Calculated properties

Compound & Space group & Case & Method & Result \\
\hline
RaHg(010) slab & #63 & - & DFT-r2SCAN & work function Φ 2.3 eV \\
trirutile Cr$_2$WO$_6$(110) slab & - & - & r²SCAN+U & IP 6.8 eV \\
NbCuGa$_2$(211) slab & #123 & - & DFT-r2SCAN & surface formation energy 1.8 J/m² \\
Sn4Si25 & I-4 & no spin & DFT-r2SCAN & theoretical density 3.12 g cm⁻³; E$_{coh}$ per atom 4.36 eV atom⁻¹; total DOS at the Fermi energy 0.052 per eV per atom \\